Computed values

1. hexagonal Sc₂Zn₃Al in P6₃/mmc, No. 194: r2SCAN incompressibility 92 GPa